Simulation summary

* Sr2NbO3N [Cmcm]: r²SCAN+SOC (remark: The undoped crystal's own electrons and holes change the coefficient by 10 μV/K or more up to 10¹⁸ per cm³ at 900 K, and the second set's often at heavier doping and lower temperature too. Those values hang on the gap, and on giving electrons and holes the same relaxation time. r2SCAN usually makes a gap too narrow. HSE06 gives these bands a gap of 1.52 eV) undoped Seebeck coefficient with scattering by density of states (600 K) -486 μV/K, undoped Seebeck coefficient with scattering by density of states (900 K) -362 μV/K
* CuNb13O33 [C2/m], p-type transport: HSE06+SOC (remark: The holes are so heavy that they may hop rather than move in bands, which the calculation assumes) Seebeck coefficient at 300 K (doping 1e+18 per cm³) 629 μV/K, Seebeck coefficient at 300 K (doping 1e+19 per cm³) 430 μV/K, Seebeck coefficient at 300 K (doping 1e+20 per cm³) 228 μV/K, Seebeck coefficient at 300 K (doping 1e+21 per cm³) 16 μV/K
* CsYCdTe3 [Cmcm], T = 300 K: r²SCAN+rVV10 frequency below which heat is carried (50%) 33 cm-1, frequency below which heat is carried (90%) 105 cm-1
* half-Heusler HfIrSb, T = 300 K: r2SCAN frequency below which heat is carried (50%) 84 cm-1, frequency below which heat is carried (90%) 144 cm-1